- a free-standing (111) film of 5 cation layers cut from polar orthorhombic (Pca21) HfO2, polar axis c, with 2 H2O taken up on each face per 45 Å² cell: r2SCAN+rVV10 (remark: not checked against measurements) mean bond length in cation layer 1 (counted from the polarization's positive face) 2.102 Å, mean bond length in cation layer 2 (counted from the polarization's positive face) 2.114 Å, mean bond length in cation layer 3 (counted from the polarization's positive face) 2.119 Å, mean bond length in cation layer 4 (counted from the polarization's positive face) 2.121 Å, mean bond length in cation layer 5 (counted from the polarization's positive face) 2.119 Å